Simulation summary

Ag2CdSnS4 (Ama2) by GW (G0W0@HSE06) -> calculated band-gap energy 1.2 eV